First-principles data

Fe-Pd-Zn compound FePd<sub>2</sub>Zn (space group P4/mmm, no. 123), (1 1 0) surface plane, 5.9 Å film by HSE12s (remark: doubtful: it includes the strain energy of another functional's geometry) -> specific surface energy 1.32 J/m²